vdW-DF gives LaRh3Si2 (space group P6/mmm) a formation energy of -0.91 eV per atom.
LDA gives WZrS2Te2 (space group Pm) (remark: doubtful: it includes the strain energy of another functional's geometry) a formation energy of -0.83 eV per atom.
SCAN predicts that AlN2W (space group P-3m1) (remark: doubtful: it includes the strain energy of another functional's geometry) has a formation energy of -0.67 eV per atom.
GGA-PBE gives BBiInP (space group Pmm2) a formation energy of 0.21 eV per atom.
GGA-PBEsol gives AgCuIn2 (space group Pmmm) a formation energy of 0.08 eV per atom.
GGA-PBEsol predicts that a sheet of MoSe2 has a formation energy of -0.59 eV per atom.
r²SCAN gives CaO a formation energy of -3.25 eV per atom. Experiment gives it a formation enthalpy of -635.5 kJ/mol (NaCl type).
GGA-PBE gives AuSn3 (space group Pm-3m) a formation energy of 0.03 eV per atom.